Calculated properties

- initially clean amorphous HfO₂ in which O is replaced by 2 Cl, 0.8 per square nanometre, recoil ejection of Cl from the surface, kick along the outward normal to the Cl atom, which has 2 Cl-Hf bonds to the surface and lies 0.44 Å below the highest atom, 1.19 nm² cell at 0 K, one trajectory after a recoil of 7.342 eV: r2SCAN molecular dynamics (remark: the fragment may still share charge with the slab where its flight was stopped; a learned potential made the glass) ΔPE at 74.79 fs 4.77 eV, ΔPE at 89.89 fs 5.02 eV
- initially clean Mo(110) with 21.5 H atoms added per nm², recoil ejection of Mo from the surface, kick along the outward normal to the Mo atom, which has 10 Mo-Mo and 4 Mo-H bonds to the surface and lies 1.17 Å below the highest atom, 0.84 nm² cell at 0 K, one trajectory after a recoil of 10.13 eV: r2SCAN molecular dynamics ΔPE at 112.48 fs 8.46 eV, ΔPE at 149.63 fs 9.04 eV, ΔPE at 202.14 fs 9.11 eV
- TiN(111), with a full layer of O in the places of the next N, one impact of a neutral 25 eV Ar atom, incident along the normal, on a line that passes 0.46 Å from O 0.9 Å above the top and 1.34 Å from Ti at the top, slab at 0 K, depths below the host's highest atom, negative above it: r2SCAN molecular dynamics (remark: one trajectory, not a mean) ΔPE at 68.5 fs 16.98 eV, ΔPE at 93.5 fs 14.50 eV, ΔPE at 113.1 fs 13.70 eV, ΔPE at 132.7 fs 9.10 eV, ΔPE at 151 fs 10.01 eV, ΔPE at 169.3 fs 9.32 eV
- HCl-modified Si(100) (1.7 HCl nm⁻² added to the bare p(2×2) buckled-dimer surface), recoil ejection of SiCl from the surface, kick along the outward normal to the group SiCl as a whole, which has 3 Si-Si bonds to the surface and whose Si lies 1.94 Å below the highest atom, 1.18 nm² cell at 0 K, one trajectory after a recoil of 9.443 eV: r2SCAN molecular dynamics ΔPE at 124 fs 7.02 eV, ΔPE at 168 fs 7.22 eV
- reconstructed variant of F-bearing amorphous SiO₂, one impact of a neutral 5 eV O atom, incident along the normal, on a line that passes 0.56 Å from F 1.4 Å below the top and 0.92 Å from Si 2.3 Å below the top, slab at 0 K, depths below the host's highest atom, negative above it: r2SCAN molecular dynamics (remark: the total energy wasn't well conserved; one trajectory, not a mean; a learned potential made the glass) ΔPE at 72.8 fs 3.61 eV, ΔPE at 88.6 fs 2.81 eV, ΔPE at 114.9 fs 2.20 eV, ΔPE at 139.1 fs 2.66 eV, ΔPE at 220.1 fs 2.05 eV, ΔPE at 261.8 fs 1.98 eV